Computed values

With SevenNet-0 (machine-learned potential), we obtain for HfZrZnIn (I4/mmm) (at 15 GPa) an average volume per atom of 17.9 Å^3/atom. With PET-OMat-S (machine-learned potential), we obtain for Pd5AgTa4 (Cmmm) an average volume per atom of 16.4 Å^3/atom. With PET-OMat-S (machine-learned potential), we obtain for Fe7ZnN2 (I4/mmm) an average volume per atom of 11.2 Å^3/atom. With BEEF-vdW, we obtain for Ba2ZrGeO6 (Fm-3m) an average volume per atom of 13.7 Å^3/atom. With PET-MAD-S 1.6 (machine-learned potential), we obtain for GaInLa (P3m1) an average volume per atom of 26.1 Å^3/atom. With DFT-r2SCAN, we obtain for Zn2Cd4Ca (I4/mmm) an average volume per atom of 20.7 Å^3/atom. Calculations on TaLaCa2O6 (R-3) ((0001) plane strained biaxially by +1.6%) with DFT-r2SCAN yield an average volume per atom of 14.8 Å^3/atom. Calculations on Sn2PbSi (I-42d) with DFT-HSE06 yield an average volume per atom of 32.0 Å^3/atom.